Calculated properties

MACE-MPA-0 (machine-learned potential) gives Pd<sub>3</sub>Pt<sub>3</sub>ScY<sub>5</sub> (Imm2) a volume per atom of 21.0 A^3/atom.
MACE-MPA-0 (machine-learned potential) gives SnNiAuAg (P3m1) (pressurized to 10 GPa) a volume per atom of 16.6 A^3/atom.